compound  symmetry  case  method  remark  result
BaIr4S8  #12  mobile holes (h⁺)  HSE06 + SOC  -  Seebeck coefficient α for a doping density of 1e+18/cm³ at 900 K 778 μV/K; Seebeck coefficient α for a doping density of 1e+19/cm³ at 900 K 581 μV/K; Seebeck coefficient α for a doping density of 1e+20/cm³ at 900 K 384 μV/K; Seebeck coefficient α for a doping density of 1e+21/cm³ at 900 K 198 μV/K
SnNS  #14  free carriers (electrons)  r2SCAN + SOC  -  Seebeck coefficient α for a doping density of 1e+18/cm³ at 900 K -672 μV/K; Seebeck coefficient α for a doping density of 1e+19/cm³ at 900 K -475 μV/K; Seebeck coefficient α for a doping density of 1e+20/cm³ at 900 K -283 μV/K; Seebeck coefficient α for a doping density of 1e+21/cm³ at 900 K -126 μV/K
TlNdS2  R-3m  electrons  HSE06  -  Seebeck coefficient α for a doping density of 1e+18/cm³ at 900 K -757 μV/K; Seebeck coefficient α for a doping density of 1e+19/cm³ at 900 K -559 μV/K; Seebeck coefficient α for a doping density of 1e+20/cm³ at 900 K -361 μV/K; Seebeck coefficient α for a doping density of 1e+21/cm³ at 900 K -170 μV/K
ScInO3  R-3  holes  HSE06 + SOC  -  Seebeck coefficient α for a doping density of 1e+18/cm³ at 900 K 883 μV/K; Seebeck coefficient α for a doping density of 1e+19/cm³ at 900 K 685 μV/K; Seebeck coefficient α for a doping density of 1e+20/cm³ at 900 K 486 μV/K; Seebeck coefficient α for a doping density of 1e+21/cm³ at 900 K 288 μV/K
RbSbBrF3  #2  free carriers (electrons)  r2SCAN + SOC  -  Seebeck coefficient α for a doping density of 1e+18/cm³ at 900 K -683 μV/K; Seebeck coefficient α for a doping density of 1e+19/cm³ at 900 K -485 μV/K; Seebeck coefficient α for a doping density of 1e+20/cm³ at 900 K -290 μV/K; Seebeck coefficient α for a doping density of 1e+21/cm³ at 900 K -115 μV/K
Ca4Bi2O9  #165  mobile holes (h⁺)  r2SCAN + SOC  -  Seebeck coefficient α for a doping density of 1e+18/cm³ at 900 K 842 μV/K; Seebeck coefficient α for a doping density of 1e+19/cm³ at 900 K 644 μV/K; Seebeck coefficient α for a doping density of 1e+20/cm³ at 900 K 446 μV/K; Seebeck coefficient α for a doping density of 1e+21/cm³ at 900 K 250 μV/K
SrSe2  #140  mobile holes (h⁺)  r2SCAN + SOC  The undoped crystal's own electrons and holes change the coefficient by 10 μV/K or more up to 10¹⁸ per cm³ at 900 K, and the second set's often at heavier doping and lower temperature too. Those values hang on the gap, and on giving electrons and holes the same relaxation time. r2SCAN usually makes a gap too narrow. HSE06 gives these bands a gap of 1.47 eV  Seebeck coefficient α for a doping density of 1e+18/cm³ at 900 K 427 μV/K; Seebeck coefficient α for a doping density of 1e+19/cm³ at 900 K 386 μV/K; Seebeck coefficient α for a doping density of 1e+20/cm³ at 900 K 202 μV/K; Seebeck coefficient α for a doping density of 1e+21/cm³ at 900 K 75 μV/K
antiperovskite Sc3PbB  -  free carriers (electrons)  r2SCAN + SOC  The undoped crystal's own electrons and holes change the coefficient by 10 μV/K or more up to 10²¹ per cm³ at 300 K, up to 10²¹ at 600 K and up to 10²¹ at 900 K, and the second set's often at heavier doping and lower temperature too. Those values, of which some even have their sign reversed, hang on the overlap, and on giving electrons and holes the same relaxation time. r2SCAN can close a real gap. HSE06 gives these bands no gap  Seebeck coefficient α for a doping density of 1e+18/cm³ at 900 K 36 μV/K; Seebeck coefficient α for a doping density of 1e+19/cm³ at 900 K 36 μV/K; Seebeck coefficient α for a doping density of 1e+20/cm³ at 900 K 32 μV/K; Seebeck coefficient α for a doping density of 1e+21/cm³ at 900 K -19 μV/K
MgHg2CdS4  #121  mobile holes (h⁺)  HSE06 + SOC  -  Seebeck coefficient α for a doping density of 1e+18/cm³ at 900 K 746 μV/K; Seebeck coefficient α for a doping density of 1e+19/cm³ at 900 K 547 μV/K; Seebeck coefficient α for a doping density of 1e+20/cm³ at 900 K 351 μV/K; Seebeck coefficient α for a doping density of 1e+21/cm³ at 900 K 168 μV/K
PbFCl-type PrOCl  -  mobile holes (h⁺)  r2SCAN + SOC  -  Seebeck coefficient α for a doping density of 1e+18/cm³ at 900 K 876 μV/K; Seebeck coefficient α for a doping density of 1e+19/cm³ at 900 K 677 μV/K; Seebeck coefficient α for a doping density of 1e+20/cm³ at 900 K 479 μV/K; Seebeck coefficient α for a doping density of 1e+21/cm³ at 900 K 280 μV/K
rock-salt MgS  Fm-3m  holes  HSE06 + SOC  -  Seebeck coefficient α for a doping density of 1e+18/cm³ at 900 K 789 μV/K; Seebeck coefficient α for a doping density of 1e+19/cm³ at 900 K 591 μV/K; Seebeck coefficient α for a doping density of 1e+20/cm³ at 900 K 394 μV/K; Seebeck coefficient α for a doping density of 1e+21/cm³ at 900 K 205 μV/K
alpha-Y2Si2O7  #2  mobile holes (h⁺)  r2SCAN + SOC  The holes are so heavy that they may hop rather than move in bands, which the calculation assumes  Seebeck coefficient α for a doping density of 1e+18/cm³ at 900 K 793 μV/K; Seebeck coefficient α for a doping density of 1e+19/cm³ at 900 K 595 μV/K; Seebeck coefficient α for a doping density of 1e+20/cm³ at 900 K 396 μV/K; Seebeck coefficient α for a doping density of 1e+21/cm³ at 900 K 198 μV/K
rhombohedral YOF  #166  mobile holes (h⁺)  HSE06 + SOC  -  Seebeck coefficient α for a doping density of 1e+18/cm³ at 900 K 819 μV/K; Seebeck coefficient α for a doping density of 1e+19/cm³ at 900 K 620 μV/K; Seebeck coefficient α for a doping density of 1e+20/cm³ at 900 K 422 μV/K; Seebeck coefficient α for a doping density of 1e+21/cm³ at 900 K 225 μV/K
KNbS2  #194  mobile holes (h⁺)  r2SCAN + SOC  The undoped crystal's own electrons and holes change the coefficient by 10 μV/K or more up to 10¹⁸ per cm³ at 900 K, and the second set's often at heavier doping and lower temperature too. Those values hang on the gap, and on giving electrons and holes the same relaxation time. r2SCAN usually makes a gap too narrow. HSE06 gives these bands a gap of 1.29 eV  Seebeck coefficient α for a doping density of 1e+18/cm³ at 900 K 411 μV/K; Seebeck coefficient α for a doping density of 1e+19/cm³ at 900 K 377 μV/K; Seebeck coefficient α for a doping density of 1e+20/cm³ at 900 K 202 μV/K; Seebeck coefficient α for a doping density of 1e+21/cm³ at 900 K 115 μV/K
Al2CS  #115  free carriers (electrons)  HSE06 + SOC  -  Seebeck coefficient α for a doping density of 1e+18/cm³ at 900 K -468 μV/K; Seebeck coefficient α for a doping density of 1e+19/cm³ at 900 K -274 μV/K; Seebeck coefficient α for a doping density of 1e+20/cm³ at 900 K -108 μV/K
β-GaO(OH)  -  free carriers (electrons)  HSE06 + SOC  -  Seebeck coefficient α for a doping density of 1e+18/cm³ at 900 K -489 μV/K; Seebeck coefficient α for a doping density of 1e+19/cm³ at 900 K -294 μV/K; Seebeck coefficient α for a doping density of 1e+20/cm³ at 900 K -122 μV/K